We ran r2SCAN ΔSCF on r2SCAN+rVV10 geometries on a surface Ru atom (bonded to 6 Al and 4 Ru, and to Cl of the adsorbate; 0.2 Å above the adsorbate-free surface's top heavy atom; one of 4 alike) beside intact adsorbed WCl5 on RuAl(110) (clean surface) (adsorbate coverage of 1.00 per nm²) (remark: its lab check passed, but had no case like this; at best metastable, as a reacted form is lower) and found that its initial-state contribution to the substrate-referenced ruthenium 3d5/2 binding-energy shift is 0.52 eV.